At the r2SCAN level, zircon-type ScPO4 (I41/amd) shows an average vibrational frequency of the scandium atoms of 277 cm-1, an average vibrational frequency of the phosphorus atoms of 650 cm-1 and an average vibrational frequency of the oxygen atoms of 527 cm-1.